Formula; Case; Method; Remark; Result
aqueous-phase ligand substitution [Ca(H2O)9]²⁺ + HPO4²⁻ → [Ca(HPO4)(H2O)7] + 2 H2O; ligand, in any protonation state: phosphate; ωB97M-V/C-PCM//B3LYP-D4 with no outer waters; the same calculation in ωB97M-V/SMD missed its lab check; lg K for complex formation at 25 °C 17.6
displacement of H2O from neutral [IrCl3(H2O)3] by Cl⁻ in water to give the [IrCl4(H2O)2]⁻ anion; -; PBE0-D3(BJ)/SMD//B3LYP-D4 with 12 explicit outer waters; "the same calculation in ωB97M-V/SMD missed its lab check; the method's mean absolute error on like measurements is 2.2 log units"; lg K for complex formation at 25 °C 0.1
the aqueous equilibrium [Pb(H2O)6]²⁺ + C2H2N3⁻ ⇌ [Pb(C2H2N3)(H2O)3]⁺ + 3 H2O; ligand, in any protonation state: 1,2,4-triazole; DLPNO-CCSD(T)/CBS//B3LYP-D4 plus ωB97M-V/SMD solvation with no outer waters; "the same calculation in ωB97M-V/SMD missed its lab check; the method's mean absolute error on like measurements is 9.5 log units"; lg K for complex formation at 25 °C 10.2
conversion of [Co(C2H7NO)(H2O)4]²⁺ to [Co(C2H7NO)2(H2O)2]²⁺ in water with uptake of one C2H7NO and loss of 2 H2O; ligand, in any protonation state: ethanolamine; PBE0-D3(BJ)/SMD//B3LYP-D4 with no outer waters; "the same calculation in ωB97M-V/SMD missed its lab check; the method's mean absolute error on like measurements is 8.8 log units"; lg K for complex formation at 25 °C 6.3
aqueous complexation of [Ga(H2O)6]³⁺ with the dianion C4H4O5²⁻ yielding [Ga(C4H4O5)(H2O)3]⁺ plus 3 H2O; ligand, in any protonation state: L-malate; ωB97M-V/SMD//B3LYP-D4 with no outer waters; "this method missed its lab check; the method's mean absolute error on like measurements is 8.1 log units"; "lg K for complex formation at 25 °C 24.2; standard free energy of reaction (ΔG°_r, 25 °C) -138.1 kJ mol⁻¹"
binding of the NO2⁻ anion to [Zn(H2O)6]²⁺ yielding [Zn(NO2)(H2O)4]⁺ + 2 H2O in water; ligand, in any protonation state: nitrite; r²SCAN-D4/SMD//B3LYP-D4 with 12 explicit outer waters; "the same calculation in ωB97M-V/SMD missed its lab check; the method's mean absolute error on like measurements is 1.9 log units"; lg K for complex formation at 25 °C 4.1
the aqueous equilibrium [Fe(H2O)6]³⁺ + C6H5O3⁻ ⇌ [Fe(C6H5O3)(H2O)4]²⁺ + 2 H2O; ligand, in any protonation state: maltolate; PBE0-D3(BJ)/SMD//B3LYP-D4 with 12 explicit outer waters; "the same calculation in ωB97M-V/SMD missed its lab check; the method's mean absolute error on like measurements is 2.2 log units"; lg K for complex formation at 25 °C 15.0
conversion of [Sn(NH3)(H2O)5]²⁺ to [Sn(NH3)2(H2O)2]²⁺ in water with uptake of one NH3 and loss of 3 H2O; -; ωB97M-V/SMD//B3LYP-D4 with 12 explicit outer waters plus a DLPNO-CCSD(T) correction found without them; "the same calculation in ωB97M-V/SMD missed its lab check; the method's mean absolute error on like measurements is 2.3 log units"; lg K for complex formation at 25 °C 7.9
aqueous complexation reaction [Fe(H2O)6]³⁺ + C3H5O3⁻ = [Fe(C3H5O3)(H2O)4]²⁺ + 2 H2O; ligand, in any protonation state: L-lactate; ωB97M-V/SMD//B3LYP-D4 with no outer waters; "this method missed its lab check; the method's mean absolute error on like measurements is 8.1 log units"; "lg K for complex formation at 25 °C 15.0; standard free energy of reaction (ΔG°_r, 25 °C) -85.4 kJ mol⁻¹"
aqueous-phase ligand substitution [Co(H2O)6]²⁺ + H2P2O7²⁻ → [Co(H2P2O7)(H2O)4] + 2 H2O; ligand, in any protonation state: pyrophosphate; PBE0-D3(BJ)/SMD//B3LYP-D4 with no outer waters; "the same calculation in ωB97M-V/SMD missed its lab check; the method's mean absolute error on like measurements is 8.8 log units"; lg K for complex formation at 25 °C 13.1
reaction of [Al(H2O)6]³⁺ with C2F3O2⁻ in water to give [Al(C2F3O2)(H2O)5]²⁺ and H2O; ligand, in any protonation state: trifluoroacetate; DLPNO-CCSD(T)/CBS//B3LYP-D4 plus ωB97M-V/SMD solvation with no outer waters; "the same calculation in ωB97M-V/SMD missed its lab check; the method's mean absolute error on like measurements is 9.5 log units"; lg K for complex formation at 25 °C 6.8
reaction [In(H2O)6]³⁺ + C3H4N2 ⇌ [In(C3H4N2)(H2O)5]³⁺ + H2O in aqueous solution; ligand, in any protonation state: imidazole; PBE0-D3(BJ)/SMD//B3LYP-D4 with 12 explicit outer waters; "the same calculation in ωB97M-V/SMD missed its lab check; the method's mean absolute error on like measurements is 2.2 log units"; lg K for complex formation at 25 °C 5.8
[CdF(H2O)5]⁺ + F⁻ ⇌ [CdF2(H2O)4] + H2O in water; -; ωB97M-V/SMD//B3LYP-D4 with no outer waters; "this method missed its lab check; the method's mean absolute error on like measurements is 8.1 log units"; "lg K for complex formation at 25 °C 9.3; standard free energy of reaction (ΔG°_r, 25 °C) -53.1 kJ mol⁻¹"
the aqueous equilibrium [Ru(H2O)6]³⁺ + Br⁻ ⇌ [RuBr(H2O)5]²⁺ + H2O; -; PBE0-D3(BJ)/SMD//B3LYP-D4 with 12 explicit outer waters; "the same calculation in ωB97M-V/SMD missed its lab check; the method's mean absolute error on like measurements is 2.2 log units"; lg K for complex formation at 25 °C 1.4
reaction of [Ga(H2O)6]³⁺ with NCS⁻ in water to give [Ga(NCS)(H2O)5]²⁺ and H2O; ligand, in any protonation state: thiocyanate; r²SCAN-D4/SMD//B3LYP-D4 with no outer waters; "the same calculation in ωB97M-V/SMD missed its lab check; the method's mean absolute error on like measurements is 8.8 log units"; lg K for complex formation at 25 °C 10.3
aqueous equilibrium [Sn(H2O)5]²⁺ + C2H4O7P2⁴⁻ ⇌ [Sn(C2H4O7P2)(H2O)2]²⁻ + 3 H2O; ligand, in any protonation state: 1-hydroxyethane-1,1-diphosphonate; ωB97M-V/SMD//B3LYP-D4 with 12 explicit outer waters; "this method missed its lab check; the method's mean absolute error on like measurements is 1.8 log units"; "lg K for complex formation at 25 °C 20.7; standard free energy of reaction (ΔG°_r, 25 °C) -118.0 kJ mol⁻¹"
displacement of H2O from neutral [MoCl4(H2O)2] by Cl⁻ in water to give the [MoCl5(H2O)]⁻ anion; -; LC-ωPBE-D3(BJ)/SMD//B3LYP-D4 with no outer waters; "the same calculation in ωB97M-V/SMD missed its lab check; the method's mean absolute error on like measurements is 8.8 log units"; lg K for complex formation at 25 °C 8.1
aqueous complexation of [Bi(H2O)8]³⁺ with the dianion SO4²⁻ yielding [Bi(SO4)(H2O)6]⁺ plus 2 H2O; ligand, in any protonation state: sulfate; r²SCAN-D4/SMD//B3LYP-D4 with 12 explicit outer waters; "the same calculation in ωB97M-V/SMD missed its lab check; the method's mean absolute error on like measurements is 1.9 log units"; lg K for complex formation at 25 °C 6.1
the aqueous equilibrium [Ru(H2O)6]³⁺ + C5H10NO2S⁻ ⇌ [Ru(C5H10NO2S)(H2O)3]²⁺ + 3 H2O; ligand, in any protonation state: L-methioninate; ωB97M-V/SMD//B3LYP-D4 with no outer waters; "this method missed its lab check; the method's mean absolute error on like measurements is 8.1 log units"; "lg K for complex formation at 25 °C 37.3; standard free energy of reaction (ΔG°_r, 25 °C) -212.8 kJ mol⁻¹"
reaction [CoF3(H2O)3]⁻ + F⁻ ⇌ [CoF4(H2O)2]²⁻ + H2O in aqueous solution; -; ωB97M-V/SMD//B3LYP-D4 with 12 explicit outer waters; "this method missed its lab check; the method's mean absolute error on like measurements is 1.8 log units"; "lg K for complex formation at 25 °C -6.7; standard free energy of reaction (ΔG°_r, 25 °C) 38.0 kJ mol⁻¹"
binding of the C2H3O2⁻ anion to [Mn(H2O)6]²⁺ yielding [Mn(C2H3O2)(H2O)4]⁺ + 2 H2O in water; ligand, in any protonation state: acetate; r²SCAN-D4/SMD//B3LYP-D4 with 12 explicit outer waters; "the same calculation in ωB97M-V/SMD missed its lab check; the method's mean absolute error on like measurements is 1.9 log units; a structure keeps a stray imaginary mode"; lg K for complex formation at 25 °C 1.0
aqueous complexation reaction [Ga(H2O)6]³⁺ + C6H4NO2⁻ = [Ga(C6H4NO2)(H2O)4]²⁺ + 2 H2O; ligand, in any protonation state: picolinate; r²SCAN-D4/SMD//B3LYP-D4 with 12 explicit outer waters; "the same calculation in ωB97M-V/SMD missed its lab check; the method's mean absolute error on like measurements is 1.9 log units"; lg K for complex formation at 25 °C 6.3
the aqueous equilibrium [Ce(H2O)8]³⁺ + C2O4²⁻ ⇌ [Ce(C2O4)(H2O)6]⁺ + 2 H2O; ligand, in any protonation state: oxalate; ωB97M-V/SMD//B3LYP-D4 with no outer waters; "this method missed its lab check; the method's mean absolute error on like measurements is 8.1 log units"; "lg K for complex formation at 25 °C 14.3; standard free energy of reaction (ΔG°_r, 25 °C) -81.6 kJ mol⁻¹"
[SnF2(H2O)4]²⁺ + F⁻ = [SnF3(H2O)3]⁺ + H2O in aqueous solution; -; PBE0-D3(BJ)/SMD//B3LYP-D4 with 12 explicit outer waters; "the same calculation in ωB97M-V/SMD missed its lab check; the method's mean absolute error on like measurements is 2.2 log units"; lg K for complex formation at 25 °C 3.8